First-principles data

r2SCAN with HSE06 band edges run on rutile titanium(IV) oxide (P4_2/mnm, tetragonal), Re(Ti), under the most favourable growth conditions for the dopant, Δμ_Re = 0 eV and Δμ_Ti = -5.03 eV relative to the elemental phases (remark: not checked against measurements) finished: formation energy with Fermi level at valence band top (charge +3) = -6.37 eV, formation energy with Fermi level at valence band top (charge +2) = -4.45 eV, formation energy with Fermi level at valence band top (charge +1) = -2.25 eV, formation energy with Fermi level at valence band top (charge 0) = -0.01 eV, formation energy with Fermi level at valence band top (charge -1) = 2.90 eV, formation energy with Fermi level in mid gap = -1.30 eV
rev-vdW-DF2 run on HI on F-precovered Rh(111) (11.9 F/nm²), lateral cell area: 1.01 nm² (remark: an adsorbed state may be short-lived) finished: shortest bond from adsorbate I to surface Rh = 2.65 Å, I-H bond length within the adsorbate = 1.65 Å
PBE0-D3(BJ)//ωB97X-D3(BJ) run on the reactant complex of the gas-phase protolysis RuF5 + HCOOH → Ru(HCOO)F4 + HF, quartet (remark: not checked against measurements) finished: enthalpy at 298 K relative to the separated reactants = -165.7 kJ/mol
r2SCAN with half a core hole run on amorphous In-Ga oxide (In:Ga = 1:1), O atom (neighbours Ga at 1.90 Å (which has 4 O), Ga at 1.94 Å (4 O), Ga at 2.03 Å (6 O), In at 2.38 Å (6 O); 3.9 Å from the defect) at an O vacancy (charge +2; the missing O was bonded to 3 Ga; nearest metals Ga at 2.2 Å, Ga at 2.2 Å, Ga at 2.8 Å, Ga at 2.9 Å and Ga at 3.5 Å), 1 eV broadening, energy scale calibrated to ZnO's measured peak (remark: such values missed their lab check; a learned potential made the glass) finished: onset of the O K-edge absorption (where the cross-section reaches 0.25 Mb) = 532.97 eV, centroid of the O K-edge absorption (over 528 to 548 eV) = 538.95 eV, peak energy of the O K-edge absorption (1st of 2 peaks) = 535.3 eV, peak energy of the O K-edge absorption (2nd of 2 peaks) = 539.1 eV